monoclinic HfO$_{2}$ [P2$_{1}$/c, monoclinic], defect pair of Sc incorporated on the Hf sublattice and Ti incorporated on the Hf sublattice, net charge -1 e | r²SCAN (remark: such values missed their lab check) | initial-state O 1s binding-energy shift from the perfect crystal (one atom 0.6 Å from the defect's centre): 0.13 eV | initial-state O 1s binding-energy shift from the perfect crystal (one atom 2.3 Å from the defect's centre): 0.01 eV | initial-state O 1s binding-energy shift from the perfect crystal (one atom 2.4 Å from the defect's centre, the lower in value of 2 sorts there): -0.40 eV | initial-state O 1s binding-energy shift from the perfect crystal (one atom 2.4 Å from the defect's centre, the higher in value of 2 sorts there): 0.06 eV | initial-state O 1s binding-energy shift from the perfect crystal (one atom 2.8 Å from the defect's centre): -0.46 eV | initial-state O 1s binding-energy shift from the perfect crystal (mean over 2 atoms 2.9 Å from the defect's centre): -0.35 eV